Calculated properties

| compound | symmetry | theory | result |
|---|---|---|---|
| MgCaTe2 | Pnma, orthorhombic | HSE06 | computed band gap Eg 2.42 eV |
| AlRuCoSi | P21, monoclinic | r2SCAN | elastic shear modulus 101 GPa; E-modulus 259 GPa |